Calculated properties

| crystal | space group | case | functional | volume [Å3/atom] |
|---|---|---|---|---|
| K2SnSe3 | P-1 | (001) biaxial strain, ε = -1.5% | PBEsol | 32.2 |
| ZnLaNi2As2 | P-3m1 | - | HISS | 16.6 |
| Mg4SnS3Se2 | Imm2 | - | HSE06 | 20.2 |
| Rb2NaInCl4 | P2/m | - | HSE06 | 32.6 |